Crystal & Space group & System & Theory & Remark & Result \\
\hline
InGaZnO$_4$ (indium gallium zinc oxide) & P2/m & F interstitial neighboring a Mg substitutional on Zn, ordered arrangement of the alloy atoms & DFT-HSE06 & Mg_Zn–F_i can rearrange into a lower defect & total magnetic moment in charge state 0 1 Bohr magnetons; total magnetic moment in charge state -1 0 Bohr magnetons \\
SrIr$_2$Ge$_2$ & I4/mmm & (001) surface plane, terminated by half a layer of Sr over Ge & DFT-r2SCAN & - & Δz of surface Sr (positive away from the slab center) -0.26 angstrom \\
WSe2 & P63/mmc & F migration by the interstitial mechanism, bulk 2H, charge -1 & DFT-HSE06 & r2SCAN's barrier changed by -0.10 eV from the smaller supercell to the larger, so it may not be converged in the cell's size & migration energy barrier E$_m$ parallel to the (0 0 1) plane 1.32 eV \\
Nb2VO6 & P42/mnm & (100) surface, ending in 3 O over Nb2V, from the bulk band edges & DFT-r2SCAN & - & electron affinity χ 5.08 eV \\